Computed values

We ran rev-vdW-DF2 on the band of the Si-O stretch of O bonded to two Hf and Si (one mode per cell) at the reacting site after the step O-H* + SiMe3(NMe2) → O-SiMe3* + HNMe2 on hydroxyl-terminated monoclinic HfO$_2$($\bar{1}$11) with 2.3 terminal and 2.3 bridged OH per nm² (simulation cell of 1.3 nm²) (remark: such values missed their lab check in r2SCAN+rVV10; the product may have lower forms) and found that its harmonic frequency ω is 870 cm-1.